First-principles data

Mo1 S1 Se1 in R3m, #160, 2D slab, 4 layers
functional: HSE06+D3
calculated smallest direct gap: 2.018 eV
hole mass (harmonic mean over directions): 0.845 m_e

delafossite AgInO2 in R-3m, Re substituting for In, 1 in 7
functional: DFT-HSE06
remark: doubtful: the moment doesn't fit the electron count, so bands are partly filled on this k-mesh
calculated widest gap near the Fermi level: 0.596 eV
calculated gap between filled and empty levels: 0.000 eV
net spin moment of the cell: 2.25 μB
largest spin moment on one atom: 1.802 μB
experiment: undoped AgInO2 (α, delafossite, R-3m): band gap = 1.9 eV

Al14 Ca1 Cd1 Sr4 in I-42m, #121
functional: OFR2
remark: doubtful: it includes the strain energy of another functional's geometry
energy of formation: -0.23 eV per atom

Pd1 Rh2 Ti3(110) in P4/mmm, #123, 4.1 Å film
functional: DFT-PBEsol
surface energy: 2.05 J/m²